Computed values

| Crystal | System | Functional | Remark | Specific resistance added to the clean boundary's [fΩ m²] | Specific resistance [fΩ m²] | Mean electron reflection probability [%] | Landauer conductance per area [×10¹⁵ S/m²] |
|---|---|---|---|---|---|---|---|
| Ti at the Σ13 (510)[001] symmetric tilt grain boundary in bcc Mo | substituting for Mo, 1.32 solute atoms per nm² | LAK + Landauer transport | the same calculation in r2SCAN missed its lab check on pure metals' clean boundaries; may not be converged | 0.063 | 0.688 | 45.1 | 0.6551 |
| Mo at the Σ9 symmetric tilt GB in fcc Cu with boundary plane (221) and tilt axis [1-10] | substitutional solute on the Cu site, 5.21 atoms nm⁻² | LAK + Landauer transport | the same calculation in r2SCAN missed its lab check on pure metals' clean boundaries; the solute changed the boundary's structure; may not be converged | 0.747 | 1.00 | 53.3 | 0.5318 |
| N at the Σ3 (112)[1-10] symmetric tilt grain boundary in fcc Rh | interstitial, 1.41 solute atoms per nm² | r2SCAN + Landauer transport | this method missed its lab check on pure metals' clean boundaries; may not be converged | -0.004 | 0.363 | 45.7 | 1.257 |
| Ti at the (20-21)[1-210] symmetric tilt grain boundary in hcp Ru | substituting for Ru, 1.39 solute atoms per nm² | PBEsol + Landauer transport | the same calculation in r2SCAN missed its lab check on pure metals' clean boundaries; may not be converged | 0.092 | 0.564 | 45.7 | 0.8110 |
| molybdenum at a Σ5 coincidence-site-lattice symmetric tilt boundary in fcc Ir, (210) plane and [001] tilt axis | substitutional solute on the Ir site, 1.21 atoms nm⁻² | r2SCAN + Landauer transport | this method missed its lab check on pure metals' clean boundaries; may not be converged | 0.070 | 0.526 | 51.9 | 0.9872 |
| interstitially C-doped Σ5 (210)[001] symmetric tilt GB in CsCl-type RuAl | 0.84 at/nm² of solute | r2SCAN + Landauer transport | this method missed its lab check on pure metals' clean boundaries; may not be converged | 0.17 | 1.98 | 72.5 | 0.3669 |
| Ti-substituted Σ5 (310)[001] STGB (Al site) of CsCl-type NiAl | 3.86 at/nm² of solute | PBEsol + Landauer transport | the same calculation in r2SCAN missed its lab check on pure metals' clean boundaries; the solute changed the boundary's structure; may not be converged | 0.294 | 0.850 | 46.1 | 0.5425 |
| C11b MoSi₂ (112)[1-10] symmetric tilt GB with Sn on Mo sites | 2.44 at/nm² of solute | r2SCAN + Landauer transport | this method missed its lab check on pure metals' clean boundaries; may not be converged; sensitive to the cell, as the crystal has few channels | -4.5 | 10.4 | 57.4 | 0.05538 |